triclinic Ag1 Cl31 Re8 Se8 Te8 in P1, triclinic, anion: Cl / HSE06+D3 / energy of hydrolysis to HCl 0.14 eV per H₂O